DFT results

Calculations on the reaction C5H10F3OSi* + H* → C5H11F3OSi at a full inhibitor layer of (dimethylamino)dimethyl(3,3,3-trifluoropropyl)silane (bound by SiMe2(C2H4CF3)(NMe2) + H* → SiC5H10F3* + C2H7N; 1.7 per nm²) on amorphous HfO$_2$ film surface with an areal OH density of 6.7/nm² (1.19 nm² cell) with transition-state theory on ωB97M-V//r2SCAN+rVV10 (remark: r2SCAN+rVV10 missed its lab check on layers' densities and losses; one patch of a glass that a learned potential made) yield a log10 of the net rate per site in s⁻¹, ignoring competing reactions (150 °C) of -10.1, a log10 of the net rate per site in s⁻¹, ignoring competing reactions (250 °C) of -4.4, a log10 of the net rate per site in s⁻¹, ignoring competing reactions (350 °C) of -0.6 and a log10 of the net rate per site in s⁻¹, ignoring competing reactions (450 °C) of 2.1.